First-principles data

rev-vdW-DF2 predicts that CCHNC adsorbed on Ni(111) has a shortest bond from adsorbate C to surface Ni of 1.88 Å, a C-C bond length within the adsorbate of 1.41 Å, a C-H bond length within the adsorbate of 1.09 Å and a longest C-N bond length within the adsorbate of 1.35 Å.